[scattering in proportion to the density of states in r2SCAN with spin-orbit coupling] rhombohedral SrSn₂Sb₂ [R-3m, No. 166], temperature: 300: thermopower of the undoped material at 300 K with DOS-proportional scattering = 49 μV K⁻¹
[r2SCAN+rVV10] IrTeBr [C2/m]: E_f = -0.30 eV/atom
[r²SCAN] hexagonal ZrMnGe [P-62m, No. 189]: E_f = -0.71 eV/atom
[r2SCAN+rVV10] TlAgCdSe2 [Pmc21]: shear elastic modulus = 10 GPa, Young modulus = 26 GPa